Calculated properties

Formula  Space group  System  Method  Remark  Result
SrPbCl2F2(100)  P4mm, No. 99  -  G0W0 from r2SCAN, with the vacuum from r2SCAN  a learned potential puts a cut that couldn't be used 0.24 J/m² lower  quasiparticle ionisation energy (IE) from G_0W_0 8.71 eV; depth of the G0W0 quasiparticle conduction band edge below the vacuum level 2.34 eV
CaMg2N2  P-3m1  (0001) surface  DFT (r2SCAN)  -  VBM depth below vacuum 3.2 eV
KSO2Br  Pmmn  (100) surface  r2SCAN+rVV10  -  surface formation energy 0.1 J m-2
NaAg7Cr8Hf8S32  Fmm2, No. 42  -  DFT (r2SCAN)  -  modulus of elasticity in shear 27 GPa; Young's modulus of elasticity 72 GPa
Ba2(O2)F2(111)  C2/m, No. 12  -  DFT (r2SCAN)  -  surface formation energy 0.4 J m-2
ScSnO  P4/nmm, No. 129  -  DFT-PBEsol  -  density ρ 5.83 g/cc; energy above the lowest-energy combination of other phases 77 meV atom⁻¹; DOS(EF) 0.25 per eV per atom
alpha-Dy2S3  -  -  HSE06+D3  4f moments left out  magnetic moment per atom 0.0 μB per atom
AgRhS2(11-1)  P2_1/m, No. 11  -  DFT (r2SCAN)  -  surface formation energy 0.7 J m-2
Dy5Tl3  I4/mcm, No. 140  -  DFT (r2SCAN)  4f moments left out  magnetic moment per atom 0.0 μB per atom
NbBO4  I4_1/amd, No. 141  -  the study of doping limits (r2SCAN, against HSE06's band edges)  -  p-type dopability limit above the valence band edge 0.99 eV; n-type Fermi-level pinning position below the conduction band edge -0.74 eV
Ga2Se5  C2/m, No. 12  -  DFT (r2SCAN)  -  electronic contribution to the dielectric constant from r2SCAN 8.96
Cu2MoO5  C2/m  -  DFT (r2SCAN)  -  formation energy -1.4 eV atom⁻¹
MnBe8Sn3Si4P16  I-4, No. 82  -  hybrid DFT (HSE06)  -  calculated E_gap 0.0 eV
SrLaInO4  Pnma  -  DFT (r2SCAN)  -  formation energy -2.8 eV atom⁻¹
L10 PtZn(102)  -  -  r2SCAN+rVV10  -  work function 4.8 eV
Ba2Ho(BO3)2Cl  P21/m  start: r²SCAN, carriers: holes  G0W0 from r2SCAN  without spin-orbit coupling  mh* (G0W0, lightest direction) 1.86 mₑ; maximum directional hole effective mass (G₀W₀) 15.23 mₑ; assured DOS mass md* for holes from G₀W₀ 3.12 mₑ; p-type Fermi surface complexity factor Nv*K* from G0W0 1.1; assured hole complexity factor (G0W0) 1.1